DFT results

| compound | symmetry | case | theory | density of states within about 0.4 eV of the Fermi energy [states/eV per atom] |
|---|---|---|---|---|
| trigonal ordered Ta₀.₅Nb₀.₅S₂ | P3̄m1, no. 164 | -2% biaxial strain in the (0001) plane | SCAN+rVV10 | 0.625 |